DFT results

[DFT-r2SCAN] V2SrNa2O7 [R32]: energy of formation = -2.6 eV/atom
[r2SCAN+U] Cr2MnTlO8 [C2/m]: energy of formation = -1.7 eV/atom
[DFT-r2SCAN] Zn3Ir2Sr4 [C2/m]: energy of formation = -0.3 eV/atom
[DFT-r2SCAN] MnBa5N5 [C2/m]: energy of formation = -0.8 eV/atom
[r2SCAN+rVV10] Ba2SnGeN [P21/m]: energy of formation = -0.8 eV/atom
[DFT-r2SCAN] RhIn6Ge2 [P-62m]: energy of formation = -0.1 eV/atom
[r2SCAN+rVV10] Y2GeCl2 [R-3m]: energy of formation = -2.0 eV/atom
[DFT-r2SCAN] SrGeN2 [I-42d]: energy of formation = -0.7 eV/atom